Simulation summary

| Compound | Space group | System | lab value | Theory | Remark | Calculated band gap [eV] |
|---|---|---|---|---|---|---|
| AuPdSrAs2 | P4/nmm, no. 129 | (100) facet, t_film = 4.5 Å | - | HSE06 | - | 0.0 |
| Y4N3 | I4/mmm, no. 139 | - | - | r2SCAN | - | 0.0 |
| Ga5PAs3Sb | Cm, no. 8 | (010) facet, t_film = 4.0 Å | - | HSE06 | - | 2.2 |
| WVO4 | I41md | (110) surface, 9.4 Å film | - | r2SCAN | - | 0.0 |
| titanous chloride (TiCl3) | C2/c, no. 15 | 2D form, 2 layers thick | - | HSE12s | doubtful: the cells may differ in a second way, such as a distortion that only some of them made, so their differences needn't come from the stated change | 3.3 |
| TiVS3 | P21/m | - | - | BEEF-vdW | - | 0.0 |
| dilanthanum triselenide (La2Se3) | P21/m, no. 11 | (110) facet, t_film = 11.3 Å | bulk La2Se3 (I-43d): band gap = 2.3 eV | r2SCAN | - | 1.6 |
| Zn5S2SeTe2 | I-4m2, no. 119 | (100) facet, t_film = 4.0 Å | - | HSE06 | - | 2.6 |
| Sc2SnGeSb2Te8 | Pm | - | - | evGW0@r2SCAN | - | 0.7 |
| In3ZnSr | Fmm2, no. 42 | - | - | PBEsol | - | 0.0 |
| V8Mo4Cr | C2/m | (110) surface, 7.6 Å film | - | HSE06 | - | 0.0 |
| Al | P4132 | (001) surface, 6.9 Å film | bulk Al (Fm-3m): band gap = 0 eV (a metal, no gap) | r2SCAN | - | 0.0 |
| Ti4SiBi2 | I4/mcm | (101) surface, 11.1 Å film | - | optB88-vdW | - | 0.0 |
| Sn2InNi2 | - | (100)-oriented film, ~9 Å slab cut parallel to {100} of the tetragonal parent structure, with Si occupying the outermost Sn sites | - | HISS+SOC | - | 0.0 |
| Ni4Pd4Pt | I4/mmm, no. 139 | - | - | PBEsol | - | 0.0 |
| HgAg2SiSeTe3 | Cm, no. 8 | (010) facet, t_film = 4.4 Å | - | HISS | - | 2.5 |